Simulation summary

With rMS-RPBEl, we obtain for Tl2TaSCl5 (I4mm) a direction-averaged hole mass m$_h$ (harmonic mean) of 1.788 m0.